Computed values

With GGA-PBE, we obtain for the (101) BaMn2P2 surface (I4/mmm, no. 139) (10.9 Å film) a work function of 3.83 eV. With GGA-PBE, we obtain for the (100) ZrBrCl surface (P4/nmm, no. 129) (9.3 Å film) a work function of 3.73 eV.